AgV2Br6 in P-31m
functional: r²SCAN+U+rVV10
cell volume per atom: 25.8 A^3/atom